Computed values

HSE06+rVV10 on r2SCAN+rVV10 geometries gives isolated Cs atom on substrate-free 1H-WSe2 single layer with a same-side Se vacancy pair on nearest-neighbour sites of the upper face (remark: not checked against measurements) an out-of-plane diffusion barrier across the sheet from the top side, from the landing site of 9.59 eV and a bottom-to-top penetration barrier (E_b) from the as-landed adsorbed state of 9.09 eV.
rev-vdW-DF2 on r2SCAN+rVV10 geometries gives one Cd atom on free-standing monolayer 1H-MoTe2 with one Te vacancy in the upper face (remark: not checked against measurements; assumes that the spin changes freely) an out-of-plane diffusion barrier across the sheet from the top side, from the landing site of 3.20 eV and a bottom-to-top penetration barrier (E_b) from the as-landed adsorbed state of 2.48 eV.
r2SCAN+rVV10 predicts that single Re atom on freestanding graphene with an alternating N/O-substituted divacancy of 4 rim atoms (remark: not checked against measurements; the atom falls into the opening, which then holds it; leaving the opening costs more) has an E_b for penetration through the sheet, from the landing site of 0.00 eV.
RPBE-D3(0) on r2SCAN+rVV10 geometries gives a defect-free freestanding 1H-MoS2 monolayer with one S atom on it (remark: r2SCAN+rVV10 missed the one such barrier measured; bonds of the sheet break open; the guest pulls one of the sheet's atoms from its place; the atom probably desorbs more easily than it passes; changing places with one of the sheet's atoms may be far easier; partly strain, at r2SCAN+rVV10's lattice constant) a ΔE‡ for passage through the sheet (from the landing site) of 5.35 eV.
rev-vdW-DF2 on r2SCAN+rVV10 geometries predicts that one Cl atom on free-standing monolayer h-BN with a four-atom hole (one N and its three neighbours) whose 6 rim atoms are replaced by O (remark: r2SCAN+rVV10 missed the one such barrier measured; a trap on the path costs more to leave; the atom probably desorbs more easily than it passes; partly strain, at r2SCAN+rVV10's lattice constant) has a ΔE‡ for passage through the sheet (from the landing site) of 1.24 eV.
r2SCAN+rVV10 gives one S atom on a free-standing graphene sheet with the six carbons of one ring removed (remark: r2SCAN+rVV10 missed the one such barrier measured; the atom falls into the opening, which then holds it; leaving the opening costs more) a ΔE‡ for passage through the sheet (from the landing site) of 0.00 eV.
r2SCAN+rVV10 gives one Ca atom on free-standing monolayer 1H-MoSe2 with O in place of one Se of the upper face (remark: not checked against measurements; assumes that the spin changes freely) an out-of-plane diffusion barrier across the sheet from the top side, from the landing site of 4.17 eV, a bottom-to-top penetration barrier (E_b) from the as-landed adsorbed state of 3.16 eV and an energy barrier for passing through the monolayer from its lowest-energy site of 4.25 eV.
RPBE-D3(0) on r2SCAN+rVV10 geometries gives one F atom on free-standing graphene with a divacancy whose 4 rim atoms each carry one H (remark: r2SCAN+rVV10 missed the one such barrier measured; the highest hop lies on one face, not in the crossing; partly strain, at r2SCAN+rVV10's lattice constant) a ΔE‡ for passage through the sheet (from the landing site) of 1.67 eV, an E_TS for permeation (relative to the free atom) of -0.82 eV, an E_TS for penetration relative to ½ F2 of 0.16 eV and an energy at the highest point of the path through the sheet, relative to an adatom on the pristine sheet of 0.71 eV.